[WC] Cd2Zn2SeTe3 (space group Pmm2) (remark: doubtful: it includes the strain energy of another functional's geometry): formation enthalpy = -0.4 eV per atom
[PBEsol] HgMn₃S₄ (space group Pmm2, #25) (remark: not the ground state): formation enthalpy = -0.3 eV per atom
[PBE] Ni₆FeV₆ (space group R3̄m, #166): formation enthalpy = -0.1 eV per atom
[HSE06] Co₇W (space group Fm3̄m, #225) (remark: doubtful): formation enthalpy = 0.0 eV per atom
[PBEsol+D3(BJ)] GaBa₅ (space group P4/mmm, #123) (remark: doubtful: it includes the strain energy of another functional's geometry): formation enthalpy = -0.1 eV per atom
[HSE06] RbFeF6 (space group R-3m): formation enthalpy = -2.1 eV per atom
[PBEsol] BiPb₂LaO₆ (space group R3̄, #148): formation enthalpy = -1.7 eV per atom
[HSE06] ZnCaPH (space group R3̄m, #166) (remark: doubtful: it includes the strain energy of another functional's geometry): formation enthalpy = -0.8 eV per atom
[PBEsol] Zn₂Ag₂F₇ (space group C2/m, #12): formation enthalpy = -1.6 eV per atom
[vdW-DF-C09] ordered Sr₀.₅Ca₀.₅MoO₄ (space group I4̄, #82) (remark: doubtful: it includes the strain energy of another functional's geometry): formation enthalpy = -2.8 eV per atom
[vdW-DF3-opt2] Ba₂N (space group R3̄m, #166): formation enthalpy = -0.6 eV per atom
[r²SCAN-L] Ba₅P₄ (space group Cmce, #64) (remark: doubtful: it includes the strain energy of another functional's geometry): formation enthalpy = -1.2 eV per atom
[PET-MAD-S 1.6 (machine-learned potential)] In6BAsP2Sb4 (space group Cm): formation enthalpy = -0.1 eV per atom
[WC] FeSO₄ (space group C2/c, #15) (remark: doubtful: it includes the strain energy of another functional's geometry): formation enthalpy = -1.2 eV per atom [lab value: FeSO4 (orthorhombic): formation enthalpy -928 kJ/mol, or -1.6 eV/atom]
[PET-MAD-S 1.6 (machine-learned potential)] Tl₄CdP₄Se (space group R3m, #160): formation enthalpy = 0.0 eV per atom
[HSE06] FeGe₂ (space group P4₂/mnm, #136) (remark: doubtful: it includes the strain energy of another functional's geometry): formation enthalpy = 0.3 eV per atom